| Compound | Space group | Functional | Result |
|---|---|---|---|
| intermetallic CaMgAu2Al2 | No. 164 | r²SCAN | first-neighbor distance r(Au–Al) 2.56 angstrom; first-neighbor distance r(Mg–Al) 2.92 angstrom; first-neighbor distance r(Ca–Au) 3.32 angstrom |
| intermetallic Ag4Zn2Ga | No. 65 | r²SCAN | first-neighbor distance r(Ag–Zn) 2.68 angstrom; first-neighbor distance r(Ag–Ga) 2.69 angstrom |
| C14H10N4S2 | No. 14 | r2SCAN+rVV10 | first-neighbor distance r(C–H) 1.08 angstrom; first-neighbor distance r(C–N) 1.31 angstrom; first-neighbor distance r(C–C) 1.37 angstrom; first-neighbor distance r(C–S) 1.73 angstrom |
| intermetallic TlInBi | No. 187 | r2SCAN+rVV10 | first-neighbor distance r(In–Bi) 3.21 angstrom; first-neighbor distance r(Tl–Tl) 3.28 angstrom |
| AsBr3S24 | No. 160 | r2SCAN+rVV10 | first-neighbor distance r(S–S) 2.05 angstrom; first-neighbor distance r(As–Br) 2.37 angstrom |
| MgI2·H2O | No. 62 | r2SCAN+rVV10 | first-neighbor distance r(O–H) 0.97 angstrom; first-neighbor distance r(Mg–O) 2.01 angstrom; first-neighbor distance r(H–I) 2.60 angstrom; first-neighbor distance r(Mg–I) 2.90 angstrom |
| intermetallic V7Ga3 | No. 12 | r²SCAN | first-neighbor distance r(V–Ga) 2.55 angstrom; first-neighbor distance r(V–V) 2.61 angstrom |
| K2CrMoN4 (potassium chromium molybdenum nitride) | No. 1 | r²SCAN | first-neighbor distance r(Cr–N) 1.80 angstrom; first-neighbor distance r(Mo–N) 1.85 angstrom; first-neighbor distance r(K–N) 2.82 angstrom |
| PrAlGe (praseodymium aluminum germanide) | No. 109 | r²SCAN | first-neighbor distance r(Al–Ge) 2.45 angstrom; first-neighbor distance r(Pr–Al) 3.25 angstrom |
| TlRhPaS3 (thallium rhodium protactinium sulfide) | No. 63 | r²SCAN | first-neighbor distance r(Rh–S) 2.33 angstrom; first-neighbor distance r(Pa–S) 2.71 angstrom; first-neighbor distance r(Tl–S) 3.24 angstrom |
| intermetallic Mg3Rh3In2 | No. 47 | r²SCAN | first-neighbor distance r(Mg–Rh) 2.67 angstrom; first-neighbor distance r(Rh–In) 2.72 angstrom; first-neighbor distance r(Mg–In) 2.88 angstrom |
| GdTbO2Se | P3m1 | r²SCAN | first-neighbor distance r(Tb–O) 2.28 angstrom; first-neighbor distance r(Gd–O) 2.31 angstrom; first-neighbor distance r(Tb–Se) 2.98 angstrom |